compound	symmetry	system	method	remark	result
amorphous indium gallium zinc oxide with an atomic ratio of In:Ga:Zn = 3:1:2	-	Zn atom (bonded to 4 O; 2.56 Å from the defect) at interstitial H (charge -1; as H on metal; nearest metals Zn at 1.8 Å, In at 1.8 Å, Ga at 2.3 Å, Zn at 2.6 Å and In at 3.5 Å)	HSE06 on r2SCAN geometries	such values missed their lab check; a learned potential made the glass; usually not the lowest form at this charge	C_Q (e²qQ/h) of ⁶⁷Zn 21.5 MHz
hydroxylated monoclinic ZrO2 (-111) surface with 4.5 bridging OH/nm², after uptake of 0.8 HF/nm²	-	removal of one surface atom as H2O(g), simulation cell with a 1.33 nm² cross-section parallel to the surface	HSE06//r2SCAN+rVV10	not checked against measurements; a rebuilt layer, which a real surface needn't reach; an upper bound	energy cost of removal at the easiest site found, with any ligands abstracted from the surface 0.99 eV
FeB-type TiSi	Pnma	J ∥ [001] on (010), single crystal, Fuchs-Sondheimer-type diffuse surfaces with p = 0	r2SCAN + a Boltzmann size-effect model	not checked against measurements; its bulk resistivity comes from a calculation that missed its lab check	thin-film resistivity at 295 K and 5 nm thickness 48.7 micro-ohm cm; thin-film resistivity at 295 K and 10 nm thickness 35.0 micro-ohm cm; thin-film resistivity at 295 K and 20 nm thickness 27.5 micro-ohm cm
a-HfO2 with a surface OH coverage of 6.7 per nm²	-	MoO2Cl2 adsorbed on a full inhibitor layer of (dimethylamino)trimethylsilane (bound by SiMe3(NMe2) + H* → SiC3H9* + C2H7N; 2.5 per nm²), cell footprint 1.19 nm²	transition-state theory on optB88-vdW//r2SCAN+rVV10	not checked against measurements; one patch of a glass that a learned potential made; with estimated vibrations	activation energy of non-dissociative desorption at 400 °C (Arrhenius) 1.04 eV; base-10 logarithm of the rate constant for desorption of the intact molecule in s⁻¹ at 250 °C 7.7; base-10 logarithm of the rate constant for desorption of the intact molecule in s⁻¹ at 400 °C 10.0; base-10 logarithm of the rate constant for desorption of the intact molecule in s⁻¹ at 550 °C 11.4
gas-phase reaction MgCl(NHMe) → MgCl + NHMe	-	-	ωB97M-V//PBE0-D3(BJ) in PySCF	not checked against measurements	bond dissociation enthalpy, ΔH_298 309.8 kJ/mol
(0001) surface of GaN, three quarters of its topmost gallium atoms capped by OH and the remainder by H2O, after exchanging 2.9 OH per square nanometer for bromine	-	simulation cell with a 1.05 nm² cross-section parallel to the surface	r2SCAN+rVV10	a rebuilt layer, which a real surface needn't reach; from a provisional projection; the polar slab has an unscreened field; the starting surface has a lower form	mean Br-Ga ICOHP for added Br bonded to 1 Ga -6.32 eV; ICOBI bond index of the Br–Ga bonds, averaged over added Br with Ga coordination number 1 0.88
amorphous HfO2 on amorphous In3GaZn2O8	-	Zn atom (bonded to 3 O at 1.90 to 1.92 Å; 2.4 Å into the amorphous In3GaZn2O8 from the interface) in a stack	r2SCAN ΔSCF on HSE06 geometries	atoms' shifts narrowly missed their lab check; one small model of the interface	Zn 2p BE shift (reference: mean peak position inside the amorphous In3GaZn2O8 film) 0.75 eV
anatase TiO2	-	F at the O position (FO)	DD-RSH-CAM + a hydrogenic model with r2SCAN's band mass	this method missed its lab check	E(+/0) - E_VBM 4.66 eV; E_CBM - E(+/0) 0.00 eV
gas-phase electron-impact dissociative ionization AsHCl2 + e⁻ → Cl⁺ + AsHCl + 2e⁻	-	-	PBE0-D3(BJ)//ωB97X-D3(BJ)	not checked against measurements	thermochemical threshold at 0 K 16.14 eV
gas-phase dissociative ionization e⁻ + InMe(O2CH) → InMe⁺ + O2CH + 2 e⁻	-	-	PBE0-D3(BJ)//ωB97X-D3(BJ)	not checked against measurements	thermochemical threshold at 0 K 10.19 eV
NbOI2 monolayer (NbOI2 structure type)	-	under -4% biaxial strain, relaxed from a polar initial structure	r2SCAN+rVV10	not checked against measurements; it has no polar well	E_VBM(Γ) − E_vac (top side) -5.204 eV; conduction band minimum at Γ relative to the top vacuum level -4.431 eV
3C-SiC	F-43m	Cl on C's site, charge +3	DFT-r2SCAN	-	d_Cl–Si (4 nearest Si) 2.29 Å; k_stretch(Cl–Si) for the 4 nearest Si atoms 2.5 eV/Å²
rhombohedral YOF	R-3m	B on Y's site	DD-RSH-CAM	this charge state isn't settled	d_min(B–O), q = +4 1.34 Å; B off-site displacement, q = +4 1.35 Å; d_min(B–O), q = +3 1.41 Å; B off-site displacement, q = +3 1.11 Å; d_min(B–O), q = +1 1.43 Å; B off-site displacement, q = +1 1.11 Å
aqueous equilibrium [SnCl3]⁻ + Cl⁻ ⇌ [SnCl4]²⁻	-	-	PBE0-D3(BJ)/SMD//B3LYP-D4 with 12 explicit outer waters	the same calculation in ωB97M-V/SMD missed its lab check; the method's mean absolute error on like measurements is 2.2 log units; a species may have a lower form	binding constant expressed as log10 K at 25 °C -2.7
cyclo[CH(Si)CHCHCHCH] adsorbate on the Si-terminated IrSi(011) facet (axes b < a < c)	-	-	optB88-vdW//rev-vdW-DF2	the same calculation in rev-vdW-DF2 missed its lab check	formation energy relative to SiH4(g), CH4(g) and H2(g) 4.23 eV
net ALD reaction NbI5(g) + 13/2 SiH3Cl(g) → NbSi2(s) + 13/2 H2(g) + 13/4 SiH2Cl2(g) + 5/4 SiI4(g)	-	-	CCSD(T) with measured sublimation enthalpies and rev-vdW-DF2's formation energy of the solid	-	ΔH(298 K) of reaction -3.18 eV